Calculated properties

## H3PO4-aided breaking of the Si-Si bond by H2O under aqueous conditions in silicon modeled as the cluster Si(SiH3)3-SiH3, 3 further explicit waters, etchant at 1 mol/L, associative path
ωB97M-V/SMD//B3LYP-D4 results
remark: this method missed its lab check
gas-phase ΔEel part of the activation Gibbs energy at 25 °C: 132.0 kJ/mol
continuum solvation contribution to the Gibbs energy of activation at 25 °C: -7.8 kJ/mol
zero-point correction to the Gibbs free energy barrier at 25 °C: -6.1 kJ/mol
thermal enthalpy contribution to ΔG‡ at 25 °C: -0.5 kJ/mol
-TΔS term in the Gibbs free energy barrier at 25 °C: 55.9 kJ/mol

## scandium nitride (ScN) (space group Fm-3m), in tension along [110], other stresses relaxed
r²SCAN results
effective elastic modulus of the slowest sound wave at tensile strain ε = 5%: 100.1 GPa